Simulation summary

| Compound | Space group | System | Method | Remark | Result | experimental value |
|---|---|---|---|---|---|---|
| Nb2W | I4/mmm | (001) slab, t_film = 4.9 Å | DFT (LDA) | doubtful | density of states within about 0.2 eV of the Fermi level 1.128 states/eV per atom | - |
| Pt2B | P63/mmc | Co substituting for Pt, 1 in 16 | DFT-HSE06 | doubtful | substitution energy -0.25 eV | - |
| CaRh2B2 | Fddd | (010) surface, 9.2 Å film | MACE-MPA-0 (machine-learned potential) | - | surface energy 1.61 J/m2 | - |
| CoNiZnGe | F-43m | (110) slab, t_film = 8.1 Å | DFT-HSE06 | - | net moment 0.43 μB/atom | - |
| Cd3HgTe4 | P3m1 | - | r2SCAN+D3(BJ) | - | computed widest gap near the Fermi level 0.619 eV; computed gap between filled and empty levels 0.619 eV | Cd0.75Hg0.25Te (alloy, F-43m): optical gap 1.03 eV (film, electrodeposited, annealed at 300 C, optical absorption) |
| MgGa2Te4 | I-42m | - | r2SCAN+rVV10 | doubtful: it includes the strain energy of another functional's geometry | energy of formation -0.55 eV/atom | - |
| Ag4Al3 | - | (100)-cut slab, approximately 11 Å thick, {211} in cubic notation, with lithium replacing the outermost silver | DFT-HSE06 | - | computed band gap 0.00 eV | - |
| UO3 | P212121 | (100) slab, t_film = 13.0 Å | DFT-PBEsol | - | ionization energy 6.98 eV | - |